Computed values

decomposition of surface-bound CH2CHCH2 to surface-bound CH2CH and CH2 on silicon-terminated NiSi2(111) by rev-vdW-DF2 (remark: this method missed its lab check) -> activation barrier from the adsorbed reactant 1.84 eV